## orthorhombic CaO$_{2}$ in Immm
MS2 results
average volume per atom: 12.8 Å3/atom

## tetragonal MgZn$_{4}$Se$_{5}$ in I-4m2
HSE06 results
computed band-gap energy: 2.53 eV

## rhombohedral LiInSn$_{2}$O$_{6}$ in R3
PBEsol results
E$_{f}$: -1.74 eV per atom

## Nb2RuCu in Fm-3m
HSE06 results
min. optical phonon freq. at Γ (imag. as negative): 76.63 cm^-1